Q: What does r2SCAN+rVV10 give for wurtzite AlN with Mg on 16.7% of the cation sites and Ta on 8.33% of the cation sites ((0001) film at -3% biaxial strain, one quasi-random Al36Mg8Ta4N48 cell, single domain)?
A: The clamped-ion term e33^(0) is -0.61 C/m², the internal-strain contribution to the piezoelectric constant e33 is 1.75 C/m² and the clamped-ion elastic stiffness C33 is 485 GPa.

Task: estimate the r2SCAN+rVV10 result for Zn-Ge co-doped wurtzite GaN with 4.17% Zn and 4.17% Ge on the cation sites (zero pressure, one Ga$_{44}$Zn$_{2}$Ge$_{2}$N$_{48}$ SQS, single-domain state).
Answer: clamped-ion term e33^(0) -0.87 C/m², internal-strain contribution to the piezoelectric constant e33 1.65 C/m² and clamped-ion elastic stiffness C33 464 GPa

Q: What does r2SCAN+rVV10 give for wurtzite AlN with Sc on 8.33% of the cation sites ((0001) film at +1% biaxial strain, one quasi-random Al44Sc4N48 cell, single domain)?
A: The clamped-ion term e33^(0) is -0.41 C/m², the internal-strain contribution to the piezoelectric constant e33 is 2.39 C/m² and the clamped-ion elastic stiffness C33 is 424 GPa.

Task: estimate the r2SCAN+rVV10 result for polar orthorhombic (Pca21) HfO$_{2}$ with Ca on 3.12% of the cation sites and compensating vacancies on 1.56% of the O sites ((111)-oriented film, ε = -3% (biaxial), one Hf$_{31}$CaO$_{63}$ special quasirandom structure, monodomain, x1 along the long cell axis, x3 along P referenced to fluorite).
Answer: clamped-ion term e33^(0) 0.58 C/m², internal-strain contribution to the piezoelectric constant e33 -2.65 C/m² and clamped-ion elastic stiffness C33 480 GPa

Q: What does r2SCAN+rVV10 give for La-doped wurtzite Al$_{0.75}$Sc$_{0.25}$N with La on 16.7% of cation sites ((0001) film, equibiaxial strain +1%, one SQS realization (Al$_{28}$Sc$_{12}$La$_{8}$N$_{48}$), single polarization domain)?
A: The clamped-ion term e33^(0) is -0.59 C/m², the internal-strain contribution to the piezoelectric constant e33 is 2.84 C/m² and the clamped-ion elastic stiffness C33 is 324 GPa.

Q: What does r2SCAN+rVV10 give for Y-doped wurtzite Al$_{0.75}$Sc$_{0.25}$N with Y on 8.33% of cation sites ((0001) film, equibiaxial strain 0%, one SQS realization (Al$_{32}$Sc$_{12}$Y$_{4}$N$_{48}$), single polarization domain)?
A: The clamped-ion term e33^(0) is -0.50 C/m², the internal-strain contribution to the piezoelectric constant e33 is 2.88 C/m² and the clamped-ion elastic stiffness C33 is 364 GPa.

Task: estimate the r2SCAN+rVV10 result for Pca2₁ ZrO$_{2}$ (film orientation (001), biaxial strain -1%, domain state: single, tensor axes: 1 = long axis, 3 = P direction from the fluorite reference).
Answer: clamped-ion term e33^(0) 0.68 C/m², internal-strain contribution to the piezoelectric constant e33 -2.01 C/m² and clamped-ion elastic stiffness C33 430 GPa

Task: estimate the r2SCAN+rVV10 result for wurtzite Al$_{0.67}$Sc$_{0.33}$N with Ti on 4.17% of the cation sites and C on 4.17% of the anion sites (zero pressure, one Al$_{30}$Sc$_{16}$Ti$_{2}$C$_{2}$N$_{46}$ SQS, single-domain state).
Answer: clamped-ion term e33^(0) -0.51 C/m², internal-strain contribution to the piezoelectric constant e33 3.20 C/m² and clamped-ion elastic stiffness C33 355 GPa

Q: What does r2SCAN+rVV10 give for Mg-doped wurtzite ZnO with Mg on 16.7% of cation sites ((0001) film, equibiaxial strain +1%, one SQS realization (Zn$_{40}$Mg$_{8}$O$_{48}$), single polarization domain)?
A: The clamped-ion term e33^(0) is -0.56 C/m², the internal-strain contribution to the piezoelectric constant e33 is 2.10 C/m² and the clamped-ion elastic stiffness C33 is 288 GPa.

Task: estimate the r2SCAN+rVV10 result for B-doped wurtzite GaN with B on 2.08% of cation sites (zero pressure, one Ga$_{47}$BN$_{48}$ SQS, single-domain state).
Answer: clamped-ion term e33^(0) -0.86 C/m², internal-strain contribution to the piezoelectric constant e33 1.63 C/m² and clamped-ion elastic stiffness C33 472 GPa

Q: What does r2SCAN+rVV10 give for polar orthorhombic (Pca21) ZrO$_{2}$ with Nd on 6.25% of the cation sites and compensating vacancies on 1.56% of the O sites ((111)-oriented film, ε = 0% (biaxial), one Zr$_{30}$Nd$_{2}$O$_{63}$ special quasirandom structure, monodomain, x1 along the long cell axis, x3 along P referenced to fluorite)?
A: The clamped-ion term e33^(0) is 0.61 C/m², the internal-strain contribution to the piezoelectric constant e33 is -2.28 C/m² and the clamped-ion elastic stiffness C33 is 411 GPa.

Task: estimate the r2SCAN+rVV10 result for polar orthorhombic HfO$_{2}$ whose cation sites are 12.5% La and 6.25% Ti, with 3.12% of the O sites vacant to compensate (stress-free, one Hf$_{26}$La$_{4}$Ti$_{2}$O$_{62}$ SQS, monodomain, 1 = long axis, 3 = polarization direction with fluorite as the nonpolar reference) (remark: the polar phase is strongly distorted; functionals disagree widely).
Answer: clamped-ion term e33^(0) 0.43 C/m² and internal-strain contribution to the piezoelectric constant e33 -1.41 C/m²

Q: What does r2SCAN+rVV10 give for polar orthorhombic (Pca21) HfO$_{2}$ with Er on 6.25% of the cation sites and compensating vacancies on 1.56% of the O sites ((001)-oriented film, ε = +2% (biaxial), one Hf$_{30}$Er$_{2}$O$_{63}$ special quasirandom structure, monodomain, x1 along the long cell axis, x3 along P referenced to fluorite)?
A: The clamped-ion term e33^(0) is 0.53 C/m², the internal-strain contribution to the piezoelectric constant e33 is -2.48 C/m² and the clamped-ion elastic stiffness C33 is 424 GPa.

Q: What does r2SCAN+rVV10 give for Gd-doped wurtzite Al$_{0.75}$Sc$_{0.25}$N with Gd on 12.5% of cation sites (zero pressure, one Al$_{30}$Sc$_{12}$Gd$_{6}$N$_{48}$ SQS, single-domain state)?
A: The clamped-ion term e33^(0) is -0.53 C/m², the internal-strain contribution to the piezoelectric constant e33 is 2.99 C/m² and the clamped-ion elastic stiffness C33 is 353 GPa.

Q: What does r2SCAN+rVV10 give for Y-doped wurtzite AlN with Y on 16.7% of cation sites ((0001) film, equibiaxial strain -3%, one SQS realization (Al$_{40}$Y$_{8}$N$_{48}$), single polarization domain)?
A: The clamped-ion term e33^(0) is -0.66 C/m², the internal-strain contribution to the piezoelectric constant e33 is 1.81 C/m² and the clamped-ion elastic stiffness C33 is 455 GPa.

Task: estimate the r2SCAN+rVV10 result for polar Pca2₁ ZrO$_{2}$ with cation-site fractions of 12.5% Lu and 12.5% Nb (stress-free, one Zr$_{24}$Lu$_{4}$Nb$_{4}$O$_{64}$ SQS, monodomain, 1 = long axis, 3 = polarization direction with fluorite as the nonpolar reference).
Answer: clamped-ion term e33^(0) 0.66 C/m², internal-strain contribution to the piezoelectric constant e33 -2.43 C/m² and clamped-ion elastic stiffness C33 419 GPa